Computed values

## CaCdF$_{6}$Mn in No. 102
r2SCAN+U results
mean Bader charge (Ca): 1.69 e
mean Bader charge (Cd): 1.51 e
mean Bader charge (Mn): 1.66 e
mean Bader charge (F): -0.81 e

## CuPd$_{3}$Sn$_{4}$Y$_{2}$ in No. 115
DFT-r2SCAN results
mean Bader charge (Y): 1.75 e
mean Bader charge (Pd): -1.08 e
mean Bader charge (Cu): -0.32 e
mean Bader charge (Sn): 0.02 e

## As$_{2}$CoPd$_{3}$ in No. 72
DFT-r2SCAN results
mean Bader charge (Co): 0.17 e
mean Bader charge (Pd): -0.05 e
mean Bader charge (As): -0.01 e

## AgAu$_{4}$Pd$_{7}$ in No. 2
DFT-r2SCAN results
mean Bader charge (Pd): 0.03 e
mean Bader charge (Ag): 0.19 e
mean Bader charge (Au): -0.10 e

## BiGa in No. 129
r2SCAN+rVV10 results
mean Bader charge (Ga): 0.09 e
mean Bader charge (Bi): -0.09 e

## B$_{14}$CaCo in No. 74
DFT-r2SCAN results
mean Bader charge (Ca): 1.44 e
mean Bader charge (Co): 0.76 e
mean Bader charge (B): -0.16 e

## As$_{3}$GaIr$_{4}$La$_{2}$ in No. 115
DFT-r2SCAN results
mean Bader charge (La): 1.61 e
mean Bader charge (Ir): -0.85 e
mean Bader charge (Ga): 0.51 e
mean Bader charge (As): -0.11 e

## CrMgO$_{6}$Pu in No. 163
r2SCAN+U results
mean Bader charge (Mg): 1.76 e
mean Bader charge (Cr): 1.98 e
mean Bader charge (Pu): 2.78 e
mean Bader charge (O): -1.09 e

## Ag$_{2}$BaBr$_{4}$ in No. 122
r2SCAN+rVV10 results
mean Bader charge (Ag): 0.50 e
mean Bader charge (Ba): 1.56 e
mean Bader charge (Br): -0.64 e

## Fe$_{15}$Pd in No. 221
DFT-r2SCAN results
mean Bader charge (Fe): 0.06 e
mean Bader charge (Pd): -0.86 e

## Ba$_{4}$Bi$_{4}$Sn in No. 137
r2SCAN+rVV10 results
mean Bader charge (Ba): 1.29 e
mean Bader charge (Sn): 0.01 e
mean Bader charge (Bi): -1.30 e

## La4N2Se3 in C2/c
r2SCAN+rVV10 results
mean Bader charge (La): 1.84 e
mean Bader charge (N): -1.70 e
mean Bader charge (Se): -1.32 e

## AsLa$_{4}$PtS$_{2}$ in No. 10
r2SCAN+rVV10 results
mean Bader charge (La): 1.62 e
mean Bader charge (Pt): -1.75 e
mean Bader charge (As): -1.75 e
mean Bader charge (S): -1.49 e

## Fe$_{3}$Li$_{2}$O$_{8}$Pt in No. 166
r2SCAN+U results
mean Bader charge (Li): 0.91 e
mean Bader charge (Fe): 1.92 e
mean Bader charge (Pt): 1.64 e
mean Bader charge (O): -1.15 e

## MgO$_{4}$V$_{2}$ in No. 8
r2SCAN+U results
mean Bader charge (Mg): 1.75 e
mean Bader charge (V): 1.93 e
mean Bader charge (O): -1.40 e

## CsRb3Cu2As2 in Pm
r2SCAN+rVV10 results
mean Bader charge (Cs): 0.67 e
mean Bader charge (Rb): 0.72 e
mean Bader charge (Cu): -0.14 e
mean Bader charge (As): -1.28 e

## Ca$_{2}$HgS$_{6}$U in No. 146
r2SCAN+rVV10 results
mean Bader charge (Ca): 1.53 e
mean Bader charge (Hg): 0.62 e
mean Bader charge (U): 2.20 e
mean Bader charge (S): -0.98 e

## BiGaIn$_{2}$ in No. 11
r2SCAN+rVV10 results
mean Bader charge (In): 0.09 e
mean Bader charge (Ga): -0.08 e
mean Bader charge (Bi): -0.10 e

## Cd$_{2}$Cl$_{9}$Cs$_{3}$Cu in No. 12
r2SCAN+U+rVV10 results
mean Bader charge (Cs): 0.87 e
mean Bader charge (Cu): 1.05 e
mean Bader charge (Cd): 1.23 e
mean Bader charge (Cl): -0.68 e

## Cu$_{4}$PtSc$_{5}$ in No. 123
DFT-r2SCAN results
mean Bader charge (Sc): 1.53 e
mean Bader charge (Pt): -1.84 e
mean Bader charge (Cu): -1.46 e

## GdNpO$_{4}$ in No. 123
r2SCAN+U results
mean Bader charge (Gd): 2.19 e
mean Bader charge (Np): 2.75 e
mean Bader charge (O): -1.23 e

## Y2SnSe in R-3m
r2SCAN+rVV10 results
mean Bader charge (Y): 1.70 e
mean Bader charge (Sn): -1.89 e
mean Bader charge (Se): -1.51 e

## Sr2Zn3Al4Sn in P-4m2
DFT-r2SCAN results
mean Bader charge (Sr): 1.33 e
mean Bader charge (Zn): -1.12 e
mean Bader charge (Al): 0.51 e
mean Bader charge (Sn): -1.32 e

## Pt2Ga2Al in P-3m1
DFT-r2SCAN results
mean Bader charge (Pt): -1.78 e
mean Bader charge (Ga): 0.73 e
mean Bader charge (Al): 2.10 e

## C$_{4}$Na$_{2}$O$_{8}$Sn in No. 15
DFT-r2SCAN results
mean Bader charge (Na): 0.90 e
mean Bader charge (Sn): 1.50 e
mean Bader charge (C): 1.75 e
mean Bader charge (O): -1.29 e

## Ca2IrPd3Ge4 in P-4m2
DFT-r2SCAN results
mean Bader charge (Ca): 1.44 e
mean Bader charge (Ir): -0.89 e
mean Bader charge (Pd): -0.75 e
mean Bader charge (Ge): 0.07 e

## CaMnOSe in No. 62
DFT-r2SCAN results
mean Bader charge (Ca): 1.54 e
mean Bader charge (Mn): 1.25 e
mean Bader charge (O): -1.43 e
mean Bader charge (Se): -1.36 e

## CaIn$_{7}$Ni$_{5}$ in No. 44
DFT-r2SCAN results
mean Bader charge (Ca): 1.34 e
mean Bader charge (Ni): -0.38 e
mean Bader charge (In): 0.08 e

## GeO$_{3}$Sr in No. 15
DFT-r2SCAN results
mean Bader charge (Sr): 1.66 e
mean Bader charge (Ge): 2.43 e
mean Bader charge (O): -1.36 e

## Na2SrPaF8 in I-4m2
DFT-r2SCAN results
mean Bader charge (Na): 0.92 e
mean Bader charge (Sr): 1.72 e
mean Bader charge (Pa): 2.93 e
mean Bader charge (F): -0.81 e

## Cd$_{2}$HgSSe$_{2}$ in No. 36
r2SCAN+rVV10 results
mean Bader charge (Hg): 0.52 e
mean Bader charge (Cd): 0.85 e
mean Bader charge (Se): -0.73 e
mean Bader charge (S): -0.76 e

## Cs$_{2}$H$_{6}$InK in No. 225
DFT-r2SCAN results
mean Bader charge (Cs): 0.78 e
mean Bader charge (K): 0.78 e
mean Bader charge (In): 1.22 e
mean Bader charge (H): -0.59 e